Calculated properties

the reaction NH3* → NH2* + H* on Rh(211) precovered with 1.7 hfac per nm², 1.78 nm² cell, hfac: hexafluoroacetylacetonate
functional: harmonic transition-state theory on RPBE//rev-vdW-DF2
remark: the layer has a lower arrangement that the search missed; the search may have missed a lower arrangement of the layer; any barrier to entering the layer is left out
log10 of the reaction probability per collision from the gas (300 °C, if the layer doesn't block it): -4.2